DFT results

Crystal; Space group; Theory; Result
RuLiCs2I6; No. 164; r2SCAN+rVV10; ΔE to next VB (same spin) 0.00 eV
NiBiLaBaO6; No. 1; r2SCAN+U; ΔE to next VB (same spin) 0.20 eV
TiGaMgO4; No. 91; r2SCAN+U; ΔE to next VB (same spin) 0.05 eV
SnMnLi2S4; No. 7; r2SCAN; ΔE to next VB (same spin) 0.00 eV
CrBi2Tl3S6; No. 12; r2SCAN+rVV10; ΔE to next VB (same spin) 0.09 eV
AuK2O2; No. 139; r2SCAN; ΔE to next VB (same spin) 0.28 eV
Np2CeK3Se6; No. 12; r2SCAN+rVV10; "ΔE to next VB (same spin) 0.15 eV; depth of the opposite-spin valence-band top below the VBM 1.71 eV"
CrLaBaO4; No. 107; r2SCAN+U; ΔE to next VB (same spin) 0.04 eV
C16H24CoN6O12; No. 2; r2SCAN+rVV10; "ΔE to next VB (same spin) 0.06 eV; depth of the opposite-spin valence-band top below the VBM 0.37 eV"
KBiCuBr6; C2; r2SCAN+rVV10; ΔE to next VB (same spin) 0.01 eV
K2VW3O12; C2/m; r2SCAN+U; ΔE to next VB (same spin) 1.60 eV
WO2F; C2/c; r2SCAN+U; ΔE to next VB (same spin) 0.00 eV